Formula & Space group & Case & Method & Remark & Energy of substitution [eV] \\
\hline
Ca2Ni3P4 & P-4m2 & Pt substituting for Ni (site 1 of 3), 1 in 12 & r2SCAN & - & 0.10 \\
tetragonal MnN & - & point defect In$_{Mn}$, 1/16 substitution & vdW-DF2 & doubtful: it includes the strain energy of another functional's geometry & 3.23 \\
ZrTi5C6 & C2/m & N substituting for C (site 1 of 2), 1 in 18 & HSE06 & - & -2.14 \\
KTaO3 & Pm-3m & Zr substituting for Ta, 1 in 8 & r2SCAN+D3(BJ) & doubtful: it includes the strain energy of another functional's geometry & 1.32 \\